Calculated properties

Calculations on the (101) facet of orthorhombic cadmium orthostannate with r2SCAN meta-GGA yield an E_surf of 1.12 J/m².
Calculations on the (100) surface of PaAs (Fm-3m) with r2SCAN meta-GGA yield an E_surf of 1.11 J/m².
With r2SCAN meta-GGA, we obtain for the (103) facet of tetragonal Ni2PrSi2 (I4/mmm) (ISPIN = 1) an E_surf of 1.39 J/m².
With r2SCAN meta-GGA, we obtain for the (001) facet of tetragonal GaSrN (P4/nmm) an E_surf of 0.69 J/m².
Calculations on the (321) facet of cubic AlFeV6 (Pm-3) with r2SCAN meta-GGA yield an E_surf of 2.74 J/m².
Calculations on the (100) facet of orthorhombic ScTe2 (Pnma) with r2SCAN+rVV10 (remark: perhaps lowered by a distortion) yield an E_surf of 0.46 J/m².
With DFT-LDA, we obtain for the (102) surface of HfTe3 (P21/m) (remark: perhaps lowered by a distortion) an E_surf of 0.28 J/m².
Calculations on the (10-10) facet of trigonal AlBiTeO6 (P-31c) with r2SCAN+rVV10 yield an E_surf of 1.22 J/m².